Simulation summary

According to HSE06, Mg8CdMo15O32 (Cm) (carriers: electrons) (remark: without spin-orbit coupling) has an electron mass in HSE06, in the lightest direction of 9.60 mₑ, an assured density-of-states mass of the electrons in HSE06 of 4.00 mₑ, a complexity factor of the electrons in HSE06 of 0.2, an assured complexity factor of the electrons in HSE06 of 0.2, a least vertical distance from the electrons' band to the next, near its edge, in HSE06 of 1.54 eV and a least vertical distance from the electrons' band to the next, near its edge, in HSE06, up to 5 eV of 1.54 eV. According to DD-r²SCANH with spin-orbit coupling, CsGaS2-mC16 has an excess of the least direct gap over the band gap by DD-r2SCANH of 0.00 eV. According to r²SCAN, K2NbMo7S16 (P1) has a largest atomic moment of 0.45 μB, a magnetisation of 0.00 T and a lead of parallel spins over the best other order of -3.5 meV per magnetic atom. In experiments on CdS (ZnS type), the formation enthalpy is -162 kJ/mol, or -0.84 eV/atom. At the r²SCAN+rVV10 level, cadmium sulphide (Imm2) shows a formation energy of -0.68 eV per atom. According to r²SCAN, Mg6Cd6Sn12BiP23(1 -2 0) surface (P1) has a surface energy of 0.72 J/m². At the r²SCAN level, hafnium monosilicide(1 1 1) surface (Cmcm) shows an adsorption energy of whole NH3 in r2SCAN of -1.09 eV. At the r²SCAN level, Sr2Al2O5 (Ima2) shows a density of 4.59 g/cm³, an energy above competing phases of 52 meV/atom and a cohesive energy of 5.99 eV/atom. At the r²SCAN level, TaW8Pt (P4/nmm) shows a density of 19.10 g/cm³, an energy above competing phases of 24 meV/atom, a cohesive energy of 7.86 eV/atom and a states at Fermi level of 0.43 per eV per atom. At the r²SCAN level, Mg5Hg3(10-11) surface (P6_3/mcm) shows a surface energy of 0.73 J/m². According to r²SCAN, In3GaO6 (Pmmn) has a formation energy of -1.87 eV per atom. According to r²SCAN, Ti4Ge3(1 1 0) surface (I-43d) has a surface energy of 1.97 J/m². According to r²SCAN, ZnInAlSnN4(0 1 0) surface (Pc) has a surface energy of 1.74 J/m². At the GGA-PBEsol level, Ca2GeSiN4 (I-4) shows a volume of 12.4 Å³ per atom. According to r²SCAN, NaSr3CrRu2ReO16 (P-4m2) has a calculated band gap of 1.17 eV. At the r²SCAN+U level, Y2Ni2O7 (Fd-3m) shows a density of 5.73 g/cm³ and an energy above competing phases of 66 meV/atom. At the r²SCAN level, zinc hexafluorostannate (R-3) shows a net magnetic moment of 0.00 μB per atom.